{"compound": "U-Ni-Zn compound UNiZn", "space_group": "No. 189", "method": "r2SCAN", "D_calc [g/cm3]": 11.86, "energy relative to competing phases [meV atom⁻¹]": 47, "energy of cohesion [eV/atom]": 4.06, "density of states at the Fermi energy [per eV per atom]": 0.63}
{"compound": "LiPdTe", "space_group": "F-43m", "method": "r2SCAN", "D_calc [g/cm3]": 6.73, "energy relative to competing phases [meV atom⁻¹]": 60, "energy of cohesion [eV/atom]": 3.36, "density of states at the Fermi energy [per eV per atom]": 0.50}
{"compound": "platinum germanide (Pt5Ge)", "space_group": "No. 65", "method": "r2SCAN", "D_calc [g/cm3]": 19.05, "energy relative to competing phases [meV atom⁻¹]": 91, "energy of cohesion [eV/atom]": 5.50, "density of states at the Fermi energy [per eV per atom]": 0.89}
{"compound": "InSb2Te4", "space_group": "R-3m", "method": "r2SCAN+rVV10", "D_calc [g/cm3]": 6.49, "energy relative to competing phases [meV atom⁻¹]": 37, "energy of cohesion [eV/atom]": 2.80, "density of states at the Fermi energy [per eV per atom]": 0.45}
{"compound": "columbite-type magnesium niobate", "method": "r2SCAN+rVV10", "D_calc [g/cm3]": 5.02, "energy relative to competing phases [meV atom⁻¹]": -59, "energy of cohesion [eV/atom]": 6.64, "experimental value": "density 4.99 g/cm³ (magnocolumbite)"}
{"compound": "wurtzite boron phosphide", "method": "r2SCAN", "D_calc [g/cm3]": 2.97, "energy relative to competing phases [meV atom⁻¹]": 14, "energy of cohesion [eV/atom]": 5.26, "experimental value": "BP (F-43m): density 2.89 g/cm³, cohesive energy 984 kJ/mol (heats of formation)"}
{"compound": "double perovskite CoCa2TeO6", "method": "r2SCAN+U", "D_calc [g/cm3]": 5.11, "energy relative to competing phases [meV atom⁻¹]": -16}
{"compound": "rhombohedral aluminum carbide", "method": "r2SCAN+rVV10", "D_calc [g/cm3]": 3.00, "energy relative to competing phases [meV atom⁻¹]": -228, "energy of cohesion [eV/atom]": 5.68, "experimental value": "density 2.99 g/cm³ (specific gravity)"}
{"compound": "Zn2CdSe2S", "space_group": "No. 36", "method": "r2SCAN+rVV10", "D_calc [g/cm3]": 5.17, "energy relative to competing phases [meV atom⁻¹]": 19, "energy of cohesion [eV/atom]": 3.02}
{"compound": "Gd2(CN2)NI", "space_group": "Cmmm", "method": "r2SCAN", "D_calc [g/cm3]": 6.71, "energy relative to competing phases [meV atom⁻¹]": -26, "energy of cohesion [eV/atom]": 5.79}
{"compound": "cadmium thiogallate", "space_group": "No. 12", "method": "r2SCAN", "D_calc [g/cm3]": 3.95, "energy of cohesion [eV/atom]": 3.38, "experimental value": "CdGa2S4 (defect chalcopyrite, I-4): density 4.03 g/cm³"}
{"compound": "Fe-Co-Sn compound Fe2CoSn", "space_group": "No. 216", "method": "r2SCAN", "D_calc [g/cm3]": 9.02, "energy relative to competing phases [meV atom⁻¹]": 201, "energy of cohesion [eV/atom]": 4.24, "density of states at the Fermi energy [per eV per atom]": 0.92}